First-principles data

Q: What does hybrid DFT (HSE06) give for interstitial O next to interstitial O in hexagonal La2O3 in P-3m1 (charge -1, spin 1/2, about C1 symmetry, nucleus: La with 8 O at 2.34 to 2.87 Å, 2.71 Å from the atom with the most spin) (remark: this charge is never the stable one; the isotropic part lacks core polarization)?
A: The smallest-magnitude principal value of the ¹³⁹La hyperfine tensor is -16.3 MHz, the ¹³⁹La A-tensor principal component (intermediate in magnitude) is -22.1 MHz and the ¹³⁹La A-tensor principal component (largest in magnitude) is -22.6 MHz.

Task: estimate the hybrid DFT (HSE06) result for the complex formed by Ta at the Zr position and La at the Zr position (Ta_Zr–La_Zr) in monoclinic zirconia in P21/c (charge -1, spin 1/2, about C1 symmetry, nucleus: La with 7 O at 2.27 to 2.46 Å, part of the defect, 3.38 Å from the atom with the most spin) (remark: hardly checked against measurements for such a metal; the isotropic part lacks core polarization).
Answer: smallest-magnitude principal value of the ¹³⁹La hyperfine tensor -0.03 MHz, ¹³⁹La A-tensor principal component (intermediate in magnitude) 0.38 MHz and ¹³⁹La A-tensor principal component (largest in magnitude) 1.93 MHz